DFT results

We ran HSE06 ΔSCF on r2SCAN geometries on the Ca(Ga)–As(N) center in wurtzite GaN (charge +3, atom: N with 1 As at 1.89 Å, 2 Ga at 1.94 to 1.96 Å and 1 Ca at 2.24 Å, 1.7 Å from the defect) (remark: such values missed their lab check) and found that its N 1s core-level shift relative to the perfect crystal is 1.15 eV. When an N atom (in a molecule with no bond to the surface; bonded to 2 H and N; accepting an H bond from O) of intact adsorbed N2H4 on α-cristobalite SiO2(101) with OSiMe3 and OH coverages of 2.4 and 2.4 nm⁻² (adsorbed at an areal density of 0.61/nm²) is calculated with r2SCAN ΔSCF on r2SCAN+rVV10 geometries (remark: not checked against measurements; one of several forms of this termination), the N 1s binding energy shift relative to N bonded to 2 H and N in gas-phase N2H4 is -0.96 eV, the initial-state N 1s binding energy shift with respect to N bound to 2 H and another N in gaseous N2H4 is 0.47 eV and the final-state contribution to the N 1s core-level shift relative to N bonded to 2 H and N in gas-phase N2H4 is -1.43 eV. When an N atom (bonded to 4 Ga at 1.88 to 1.98 Å; 2.8 Å from the defect's centre; 1.4 Å into the GaN from the interface at the Ga face (0001) of GaN) at an O vacancy with added F (charge +1; 1.0 Å into the amorphous SiO2 from the interface at the Ga face (0001) of GaN) in a stack of slab of GaN with SiO2-covered polar faces is calculated with r2SCAN ΔSCF on HSE06 geometries (remark: atoms' shifts narrowly missed their lab check; one small model of the interface), the N 1s BE shift vs. the same atom without the defect is 1.13 eV. We ran PBEsol ΔSCF on r2SCAN+rVV10 geometries on an N atom (bonded to 2 H and N, and to Hf of the surface; one of 2 alike) of intact adsorbed N2H4 on a-HfO2 (6.7 F/nm²) (adsorbed at an areal density of 0.84/nm²) (remark: not checked against measurements; one small patch, and a learned potential made the glass; the surface is metastable, as it has a lower form; a bond of the surface opens) and found that its N 1s binding energy shift relative to N bonded to 2 H and N in gas-phase N2H4 is 1.41 eV. When an N atom (in C10H31N5Ta, which has no bond to the surface; bonded to 2 C and Ta; N-C 1.45 Å, N-Ta 1.99 Å; one of 3 alike) of reacted Ta(NMe2)5 (turned into C10H31N5Ta (with H from the slab, with no bond to the surface)) on Ru(0001) with one fcc-bound H atom per top-layer Ru atom (adsorbed at an areal density of 0.99/nm²) is calculated with PBEsol ΔSCF on r2SCAN+rVV10 geometries (remark: not checked against measurements; other products may be lower; the hole is probably overscreened in this small cell; a charge-transfer final state, so the main line may lie higher), the core-level N 1s binding-energy shift (relative to N bonded to 2 C and Ta in gaseous Ta(NMe2)5, a mean over 5 such atoms, after adding the adsorbate-free surface's work function) is 2.03 eV. We ran HSE06 ΔSCF on r2SCAN geometries on the H(i)–Sc(Al) center in wurtzite AlN (P63mc) (charge +1, atom: N with 1 H at 1.03 Å, 3 Al at 1.96 to 1.99 Å and 1 Sc at 2.13 Å, 1.0 Å from the defect) (remark: such values missed their lab check) and found that its N 1s core-level shift relative to the perfect crystal is 2.15 eV.